Simulation summary

## trigonal In<sub>6</sub>As<sub>5</sub>N (space group P31m)
DFT-PBEsol results
formation energy: -0.11 eV per atom

## tetragonal Li<sub>2</sub>AgAsS<sub>4</sub> (space group I-42m), biaxially strained by +3% in the (100) plane
DFT (r2SCAN) results
lattice constant c: 10.74 Å
density: 3.166 g/cm³
mean distance to the nearest neighbour: 2.300 Å
shortest distance from As to its first shell of neighbours: 2.189 Å
longest distance from As to its first shell of neighbours: 2.189 Å
strain normal to the (100) plane: -3.654 %

## cubic CuGaC<sub>4</sub>N<sub>4</sub> (space group P-43m)
hybrid DFT (HSE06) results
theoretical band gap: 4.69 eV

## Bi2S2Se (space group Immm)
hybrid DFT (HSE06) results
theoretical band gap: 1.26 eV